Calculated properties

Compound	Space group	Case	Theory	Remark	Result
Co5CuAl6	No. 65	Mn on the Co site (Mn_Co) (site 3 of 3), with 5% manganese	BEEF-vdW	-	density of electronic states g(E) within roughly 0.4 eV on either side of the Fermi level 0.518 states/eV per atom; DOS spin polarization near E_F 12.48 %; max. atomic spin moment m_s 0.323 Bohr magnetons
K3Na3As2PH3	No. 146	-	GGA-PBEsol	-	atomic volume 23.4 Å3/atom
BaAu4In6	No. 187	Ag on the In site (Ag_In) (11-fold site), substituted fraction x = 1/18	HSE	doubtful	substitutional energy 0.09 eV
Ag3Cd2HgP3S12	No. 5	-	PET-MAD-S 1.6 (machine-learned potential)	-	atomic volume 24.6 Å3/atom
Ga2S2Te	-	As on the Te site (As_Te) in a sheet, substituted fraction x = 1/12	GGA-PBEsol	-	substitutional energy 0.36 eV
Y6In2N	Fm-3m	Tl substituting for In, 1 in 8	r²SCAN	-	substitutional energy 0.34 eV
MnCo2	Cmcm	(001) surface, 5.8 Å film	vdW-DF2	doubtful: it includes the strain energy of another functional's geometry	surface energy 1.99 J/m2
ScRu6P4	No. 187	neutral H interstitial (H_i), simulation box of 33 atoms	r2SCAN+SOC	-	density of electronic states g(E) within roughly 0.4 eV on either side of the Fermi level 0.396 states/eV per atom